Simulation summary

Q: What does PET-OMat-S (machine-learned potential) give for Zr2SnPtS8 (C2/m)?
A: The relative energy vs. the C2/m ordering with 67% heteroatomic pairs is 0.760 meV/atom.